Calculations on Rh5Si2B (Pbam) with r2SCAN yield a minimum rhodium–boron bond distance d_min of 2.03 Å and a minimum rhodium–silicon bond distance d_min of 2.35 Å.
With r2SCAN, we obtain for monoclinic La6Ru2N (P21/c) a minimum lanthanum–nitrogen bond distance d_min of 2.53 Å and a minimum lanthanum–ruthenium bond distance d_min of 2.56 Å.
With r²SCAN+rVV10, we obtain for monoclinic Ba4Bi5As2 (P2/m) a shortest As–As distance of 2.47 Å, a minimum bismuth–arsenic bond distance d_min of 3.16 Å, a shortest Bi–Bi distance of 3.20 Å and a minimum barium–arsenic bond distance d_min of 3.46 Å.
Calculations on monoclinic CdInO(AsO4) (C2/c) with r2SCAN yield a minimum arsenic–oxygen bond distance d_min of 1.69 Å, a minimum indium–oxygen bond distance d_min of 2.02 Å and a minimum cadmium–oxygen bond distance d_min of 2.09 Å.
With r2SCAN, we obtain for tetragonal Ce2MgPd3Si4 (P-4m2) a minimum palladium–silicon bond distance d_min of 2.43 Å, a minimum magnesium–silicon bond distance d_min of 2.62 Å and a minimum cerium–silicon bond distance d_min of 3.19 Å.
With r²SCAN+rVV10, we obtain for orthorhombic La4AuTe3 (Cmmm) a minimum lanthanum–gold bond distance d_min of 3.08 Å and a minimum lanthanum–tellurium bond distance d_min of 3.20 Å.
With r²SCAN+rVV10, we obtain for C4H6HgN8S2 (P21/c) a minimum carbon–hydrogen bond distance d_min of 1.09 Å, a shortest N–N distance of 1.29 Å, a minimum carbon–nitrogen bond distance d_min of 1.33 Å, a minimum carbon–sulfur bond distance d_min of 1.73 Å and a minimum mercury–sulfur bond distance d_min of 2.41 Å.
With r²SCAN+rVV10, we obtain for BiPd2Te3 (P-3m1) a minimum palladium–tellurium bond distance d_min of 2.67 Å and a minimum bismuth–palladium bond distance d_min of 2.84 Å.
Calculations on monoclinic Rb4Np3PuO12 (C2/m) with r²SCAN+U yield a minimum neptunium–oxygen bond distance d_min of 2.03 Å, a minimum plutonium–oxygen bond distance d_min of 2.15 Å and a minimum rubidium–oxygen bond distance d_min of 3.03 Å.
Calculations on monoclinic Na2TlPaTe4 (P2/m) with r²SCAN+rVV10 yield a minimum protactinium–tellurium bond distance d_min of 2.93 Å, a minimum sodium–tellurium bond distance d_min of 3.14 Å and a minimum thallium–tellurium bond distance d_min of 3.29 Å.
Calculations on hexagonal La2RhPdP2 (P-6m2) with r2SCAN yield a minimum palladium–phosphorus bond distance d_min of 2.42 Å, a minimum rhodium–phosphorus bond distance d_min of 2.42 Å and a minimum lanthanum–rhodium bond distance d_min of 3.14 Å.
Calculations on Cu2GeTe3 (Cc) with r²SCAN+rVV10 yield a minimum copper–tellurium bond distance d_min of 2.53 Å and a minimum germanium–tellurium bond distance d_min of 2.61 Å.
Calculations on tetragonal CrFePd4 (P4/mmm) with r2SCAN yield a minimum iron–palladium bond distance d_min of 2.63 Å and a minimum chromium–palladium bond distance d_min of 2.68 Å.
With r2SCAN, we obtain for monoclinic NiPd3Ga (C2/m) a shortest Ni–Ni distance of 2.42 Å and a minimum palladium–gallium bond distance d_min of 2.54 Å.
With r2SCAN, we obtain for orthorhombic V6MoRu5 (Cmmm) a minimum vanadium–molybdenum bond distance d_min of 2.58 Å and a minimum vanadium–ruthenium bond distance d_min of 2.59 Å.
Calculations on triclinic KHg2AuCl8 (P-1) with r²SCAN+rVV10 yield a minimum gold–chlorine bond distance d_min of 2.30 Å, a minimum mercury–chlorine bond distance d_min of 2.31 Å and a minimum potassium–chlorine bond distance d_min of 3.00 Å.
With r2SCAN, we obtain for tetragonal DyPt2Ge2 (P4/nmm) a minimum platinum–germanium bond distance d_min of 2.41 Å and a minimum dysprosium–germanium bond distance d_min of 3.24 Å.
With r2SCAN, we obtain for Mg3Au3Ga2 (C2/m) a minimum gold–gallium bond distance d_min of 2.69 Å and a minimum magnesium–gold bond distance d_min of 2.75 Å.
Calculations on trigonal PbEuTeO6 (P312) with r2SCAN yield a minimum tellurium–oxygen bond distance d_min of 1.95 Å, a minimum lead–oxygen bond distance d_min of 2.22 Å and a minimum europium–oxygen bond distance d_min of 2.47 Å.
With r2SCAN, we obtain for tetragonal CaPtGa6 (P4/mmm) a shortest Ga–Ga distance of 2.43 Å, a minimum platinum–gallium bond distance d_min of 2.57 Å and a minimum calcium–gallium bond distance d_min of 3.26 Å.
Calculations on orthorhombic Pt3Au2Ga8 (Cmmm) with r2SCAN yield a minimum gold–gallium bond distance d_min of 2.56 Å and a minimum platinum–gallium bond distance d_min of 2.59 Å.
With r²SCAN+U, we obtain for cubic Ra2CoMoO6 (Fm-3m) a minimum molybdenum–oxygen bond distance d_min of 1.94 Å, a minimum cobalt–oxygen bond distance d_min of 2.18 Å and a minimum radium–oxygen bond distance d_min of 2.91 Å.
With r2SCAN, we obtain for monoclinic Tm2Fe2Si2C (C2/m) a minimum iron–carbon bond distance d_min of 1.78 Å, a minimum iron–silicon bond distance d_min of 2.28 Å and a minimum thulium–carbon bond distance d_min of 2.53 Å.
Calculations on VRu2Pd (P4/mmm) with r2SCAN yield a minimum ruthenium–palladium bond distance d_min of 2.67 Å and a minimum vanadium–ruthenium bond distance d_min of 2.67 Å.